polar orthorhombic ZrO₂ (space group 29) with a cation-site Ti fraction of 12.5%, (111) thin film, in-plane biaxial strain 0%, one Zr₂₈Ti₄O₆₄ quasirandom supercell, homogeneous ferroelectric switching along the polar/spacer layer-exchange path | r²SCAN+rVV10 (remark: not checked against measurements) | switching barrier 31.4 meV per formula unit | energy of the reversed state relative to the start, with the dopants left in place -0.6 meV per formula unit | spontaneous polarization (half the charge switched along c) 50.1 μC/cm² | spontaneous polarization (normal to the film) 29.2 μC/cm²
SiO₂ layer on the (001) surface of silicon, Si atom (bonded to 3 O at 1.63 to 1.65 Å and 1 B at 2.02 Å; bonded to the added B; 0.3 Å into the Si from the interface) at a Si dangling bond (backed by three Si, a model of the Pb1 centre) with B in place of the Si (charge -1; spin moment 1 μB; 1.0 Å into the Si from the interface) in a stack | r²SCAN ΔSCF on HSE06 geometries (remark: atoms' shifts narrowly missed their lab check; one small model of the interface; the mean of any spin-split line; the frozen core made Si's shifts 12% too large in test molecules) | core-level Si 2p binding-energy shift (relative to the mean line inside the Si without the defect) 1.45 eV